DFT results

PBEsol with a finer k-mesh on r2SCAN+rVV10 geometries gives a short-circuited CoSi2(001)/Hf0.5Zr0.5O2(001)/CoSi2(001) capacitor with a ferroelectric Pca2_1 film and Si-terminated electrodes (8 cation planes thick, ordered alloy, fluorite-type CoSi2 strained to fit the film, abrupt single-domain model, polarization counted from cubic fluorite, with 1/2 O removed for each outermost cation at its top interface, polarized toward the top interface) (remark: not checked against measurements; the electrode is strained by up to 5.1%; includes any change in the interface's reconstruction) a ΔE vs. stoichiometric interface (ref. O2, 0 K, no correction) of 4.48 eV per O removed.